DFT results

[scalar-relativistic r²SCAN] free pair of neutral molybdenum and lead atoms, lowest-energy spin-unrestricted solution found: number of spin-up minus spin-down electrons with the atoms 0.4 Å apart = 2, number of spin-up minus spin-down electrons with the atoms 0.45 Å apart = 4, number of spin-up minus spin-down electrons with the atoms 0.6 Å apart = 0.00, number of spin-up minus spin-down electrons with the atoms 0.7 Å apart = 0.00, number of spin-up minus spin-down electrons with the atoms 0.8 Å apart = 0.00, number of spin-up minus spin-down electrons with the atoms 0.9 Å apart = 0.00
[r²SCAN+rVV10] Al-doped tetragonal (P42/nmc) Hf0.5Zr0.5O2 with Al on 6.25% of cation sites and compensating vacancies on 1.56% of O sites, film constrained in plane to the (111) net of the polar phase, biaxially strained by -1%, own lowest-energy orientation, alloy modeled by one Hf15Zr15Al2O63 SQS (remark: the tetragonal cell is distorted, and is tetragonal only on average): V per cation = 33.19 Å3, average in-plane normal stress, (σ1 + σ2)/2, tension positive = 0.6 GPa
[r²SCAN on r²SCAN+rVV10 geometries] (2×2)-O_hcp/Ru(0001) at θ_O = 0.25, intact adsorbed GaMe3, at a coverage of 0.99/nm² (remark: at best metastable, as a reacted form is lower): electron work function (EWF) with adsorbate = 5.04 eV
[RPBE//r²SCAN+rVV10] amorphous Si3N4 with 4.3 F and 4.3 NH per nm², etch step (*N)3SiF + COF2(g) → (*N)2SiF2 + *N(COF) (COF2 breaking the Si-N back bond), at the Si that starts bonded to F at 1.58, N at 1.73, N at 1.77 and N at 1.80 Å, whose 1.77 Å bond breaks, 1.16 nm² cell (remark: not checked against measurements; one patch of a glass that a learned potential made; one site of one small amorphous model; the surface is metastable, as it has a lower form): adsorption energy E_ads before reaction (negative = exothermic) = 0.41 eV, energy change on forming the product from the separated reactants at the most favourable site identified = -0.37 eV
[LDA] wurtzite Al0.75Sc0.25N with 8.33% Ga on the cation sublattice, σ = 0, single SQS configuration, Al32Sc12Ga4N48: lattice parameter a = 3.204 angstrom, lattice constant c = 4.974 angstrom
[r²SCAN] alpha-quartz silicon(IV) oxide (P3221, #154), Al substitutional on Si paired with an As substitutional on Si, q = 0 (remark: such values missed their lab check): initial-state shift in Si 2p core-electron binding energy (ΔCEBE) from its perfect-crystal value, for a single atom 4.1 Å from the defect center = -0.64 eV, initial-state shift in Si 2p core-electron binding energy (ΔCEBE) from its perfect-crystal value, for a single atom 4.5 Å from the defect center = 0.53 eV
[BEEF-vdW on rev-vdW-DF2 geometries] adsorbate-free AlN(10-10), ordered monolayer of the thiol C8H18S (R-SH → RS* + H*, R = octyl, H* on a surface anion), packing density 2.59 molecules/nm², 2 per supercell (remark: this kind of calculation missed its lab check; such changes were mostly too negative): change in work function after coating, taken as the vacuum-level step with band bending neglected = -0.64 eV
[B2GP-PLYP-D3(BJ)//ωB97X-D3(BJ)] the gas-phase dissociative electron attachment e⁻ + SiMe(NH2) → Si(NH2) + CH3⁻ (remark: not checked against measurements): thermodynamic threshold (T = 0 K) = 3.07 eV